DFT results

## Ru2Ni3Si5 in Cmmm
r2SCAN results
near-Fermi-level density of states (DOS, window half-width ≈ 0.4 eV): 0.328 states/eV per atom

## Mg₆SeS₅ in Pm, #6
HSE06 results
density ρ: 2.296 g/cc
mean nearest-neighbor separation: 2.456 Å
unit-cell edge length a: 7.013 Å
lattice parameter b: 4.049 Å
unit-cell edge length c: 10.08 Å
lattice angle β of the conventional cell: 103.4 degrees

## hexagonal Laves phase Ir₂Mg, (10-10) surface, slab thickness = 4.5 Å
r2SCAN+SOC results
remark: doubtful: it includes the strain energy of another functional's geometry
surface formation energy: 2.0 J m-2

## CdSr₂PAs in Cmc2₁, #36
r2SCAN results
directionally averaged hole effective mass (harmonic mean): 0.351 m₀

## Ti3Pt5Ag4 in Cm
EAM (force field) results
cell volume per atom: 16 Å3/atom

## HfZr2Ti5N4 in Pmm2, O substituting for N (next to 1 Hf and 5 Ti), 1 in 12
r2SCAN results
unit-cell edge length a: 3.132 Å
lattice parameter b: 7.391 Å
unit-cell edge length c: 7.118 Å
average distance from the impurity site to the 6 nearest atoms: 2.175 Å
per-atom volume change ΔV/V_0: -0.028 %

## SnPt₃La in P2, #3, aluminum at the tin position, 1 out of 6
r2SCAN results
unit-cell edge length a: 4.177 Å
lattice parameter b: 6.056 Å
unit-cell edge length c: 4.181 Å
average distance from the impurity site to the 5 nearest atoms: 2.496 Å
per-atom volume change ΔV/V_0: -1.370 %

## CuZnAs in F-43m
r2SCAN results
ΔH_f: -0.1 eV/atom

## Ir8Rh, (100) film, about 8 Å thick ({110} on the underlying cubic axes)
PBEsol results
near-Fermi-level density of states (DOS, window half-width ≈ 0.2 eV): 1.151 states/eV per atom

## GeSi4C2 in Cm, neutral Si vacancy (site 7 of 8), 42-atom cell, from the pure elements
OFR2 results
remark: doubtful: it includes the strain energy of another functional's geometry
formation energy: 2.0 eV

## Sc6RuCo in I4/mmm, (100) surface, 6.7 Å film
r2SCAN results
magnetic moment: 0.1 μ_B/atom

## NiMg₁₁Sr in P-1, #2, neutral nitrogen interstitial, 26-atom host supercell, chemical potentials taken from the elemental phases
LDA results
remark: doubtful: it includes the strain energy of another functional's geometry
formation energy: -1.7 eV